formula  case  theory  remark  ΔE_ads relative to the clean surface (positive = weaker adsorption) [eV]
Rh(CH2CHCH2)3 adsorbed on CH2CHCH2-precovered Rh(111) with 3.2 CH2CHCH2 per nm²  1.57 nm² of surface per periodic cell  r²SCAN+rVV10//rev-vdW-DF2  the same calculation in rev-vdW-DF2 missed its lab check on clean surfaces; it may split as it lands; the slab's lower magnetic state isn't used; it binds differently on the clean surface  1.73
(CH3)2NNH2 adsorbate on Ru(0001) with a preadsorbed Me-amd density of 3.1 nm⁻²  1.59 nm² cell, Me-amd: N,N'-dimethylacetamidinate  rev-vdW-DF2  this method missed its lab check on clean surfaces; the clean surface's cell may differ in width  1.46
atomic O adsorbed on Ir(111) precovered with 2.5 Me-amd per nm²  1.61 nm² cell, Me-amd: N,N'-dimethylacetamidinate  RPBE//rev-vdW-DF2  the same calculation in rev-vdW-DF2 missed its lab check on clean surfaces; the clean surface's cell may differ in width  0.05
HCOO adsorbed on C6H6-precovered Mo(321) with 1.2 C6H6 per nm²  1.67 nm² of surface per periodic cell  RPBE//rev-vdW-DF2  the same calculation in rev-vdW-DF2 missed its lab check on clean surfaces; the clean surface's cell may differ in width  0.11
Si2Cl6 adsorbed on Co/Si-terminated CoSi(100) precovered with 1.9 (EtCp) per nm²  1.56 nm² cell  RPBE//rev-vdW-DF2  the same calculation in rev-vdW-DF2 missed its lab check on clean surfaces; an adsorbed state may be short-lived; the clean surface's cell may differ in width  0.52